Calculated properties

r²SCAN+rVV10 run on SiO2(101) surface (α-cristobalite) bearing 4.9 OH/nm² as single silanols, reaction O-SiMe3* + MgCp2 → O-Mg(C5H5)* + Si(C5H5)Me3 (inhibitor's displacement; following O-H* + SiMe3(NMe2) → O-SiMe3* + HNMe2; the grafted Si is bonded to one O of the surface), 1.63 nm² simulation cell finished: R(Mg-O) in the transition-state geometry, new bond = 2.08 Å, R(Si-C) in the transition-state geometry, new bond = 2.21 Å, R(Si-O) in the transition-state geometry, bond broken = 2.13 Å, R(Mg-C) in the transition-state geometry, bond broken = 3.28 Å, lower bound on the size of the imaginary frequency along the reaction coordinate at the TS = 165 cm⁻¹